Calculated properties

- ordered BaSe0.75S0.25 [R-3m], free carriers (electrons): HSE06 + spin-orbit coupling peak τ-scaled power factor σS²/τ at room temperature 10 ×10¹⁰ W/(m K² s), peak τ-scaled power factor σS²/τ at 600 K 28 ×10¹⁰ W/(m K² s), peak τ-scaled power factor σS²/τ at 900 K 46 ×10¹⁰ W/(m K² s)
- TbH3 [P-3c1], holes: HSE06 Seebeck coefficient at 900 K and a carrier concentration of 1e+18 cm⁻³ 56 μV K⁻¹, Seebeck coefficient at 900 K and a carrier concentration of 1e+19 cm⁻³ 195 μV K⁻¹, Seebeck coefficient at 900 K and a carrier concentration of 1e+20 cm⁻³ 124 μV K⁻¹
- ZnCa2BaS4 [Cmcm]: HSE06 electronic contribution to the dielectric constant 4.65, index of refraction (n) 2.16, optical birefringence 0.037, electronic zero-frequency reflectivity R(0) 0.134, electronic contribution to the polarizability 25.4 Å³ per formula unit
- TaTi3C4 [Pm-3m]: PBEsol + spin-orbit coupling superconducting critical temperature T_c at μ* = 0.10 1.0 K, superconducting critical temperature T_c at μ* = 0.16 0.00 K
- L21 SnHfNi2: PBEsol + spin-orbit coupling electrical resistivity at 300 K 39 μΩ·cm
- Fe-langasite TaFe3Sr3Si2O14: r²SCAN+U 298 K rms displacement ⟨u_c²⟩^(1/2) of silicon atoms 0.078 angstrom, rms displacement of Si perpendicular to c at 298 K 0.084 angstrom, 298 K rms displacement ⟨u_c²⟩^(1/2) of oxygen atoms 0.103 angstrom, rms displacement of O perpendicular to c at 298 K 0.114 angstrom
- SbAsTe3 [C2/m], holes: HSE06 + spin-orbit coupling Seebeck coefficient at 900 K and a carrier concentration of 1e+18 cm⁻³ -67 μV K⁻¹, Seebeck coefficient at 900 K and a carrier concentration of 1e+19 cm⁻³ 75 μV K⁻¹, Seebeck coefficient at 900 K and a carrier concentration of 1e+20 cm⁻³ 233 μV K⁻¹, Seebeck coefficient at 900 K and a carrier concentration of 1e+21 cm⁻³ 122 μV K⁻¹
- Sc2SeS2 [Immm]: r²SCAN mean linear thermal expansivity at 1000 K 10.6 ppm/K, mean linear thermal expansivity at 1300 K 10.6 ppm/K
- Cu2BaSiSe3S [P1]: r²SCAN+rVV10 average Ba vibrational frequency ω_av 83 cm-1, average Cu vibrational frequency ω_av 104 cm-1, average Si vibrational frequency ω_av 363 cm-1, average Se vibrational frequency ω_av 149 cm-1, average S vibrational frequency ω_av 241 cm-1
- BaFeS2O8 [P-1]: r²SCAN+U root mean square displacement (RMSD) of S along the crystallographic a axis at 298 K 0.084 angstrom, b-axis RMS displacement of S at 298 K 0.083 angstrom, 298 K rms displacement ⟨u_c²⟩^(1/2) of sulfur atoms 0.095 angstrom, root mean square displacement (RMSD) of O along the crystallographic a axis at 298 K 0.114 angstrom, b-axis RMS displacement of O at 298 K 0.113 angstrom, 298 K rms displacement ⟨u_c²⟩^(1/2) of oxygen atoms 0.124 angstrom
- SrSiP2 [I-42d]: r²SCAN + spin-orbit coupling 900 K intrinsic carrier concentration 6.6e+15 per cm³
- Cu2B2SeS3 [C2]: r²SCAN (remark: signs depend on the cell's orientation) piezoelectric stress coefficient e14 0.18 C m⁻², piezoelectric stress coefficient e16 -0.07 C m⁻², piezoelectric stress coefficient e21 -0.03 C m⁻², piezoelectric stress coefficient e22 -0.02 C m⁻², piezoelectric stress coefficient e23 -0.04 C m⁻², piezoelectric stress coefficient e25 0.06 C m⁻²
- Ag2AsS2 [C2/m]: r²SCAN average Ag vibrational frequency ω_av 73 cm-1, average As vibrational frequency ω_av 163 cm-1, average S vibrational frequency ω_av 230 cm-1
- LiMnO5P [P-1]: r²SCAN+U average Li vibrational frequency ω_av 311 cm-1, average Mn vibrational frequency ω_av 343 cm-1, average P vibrational frequency ω_av 632 cm-1, average O vibrational frequency ω_av 515 cm-1
- HfMg6S8 [Fm-3m], holes: r²SCAN + spin-orbit coupling maximum PF/τ at room temperature with a Seebeck coefficient of at least 100 μV/K in magnitude 14 ×10¹⁰ W/(m K² s)
- Sr2BaSb2 [P-3m1], at a temperature of 300 K: r²SCAN+rVV10 grain-interior phonon thermal conductivity parallel to a at 100 nm grain size 1.3 W/(m·K), phonon thermal conductivity in the b direction inside one 100 nm grain 1.3 W/(m·K), lattice thermal conductivity along the c axis within a single 100 nm grain 1.5 W/(m·K)